According to GGA-PBE, B-type Lu2O3 has a min. NN distance for Lu of 2.166 Å.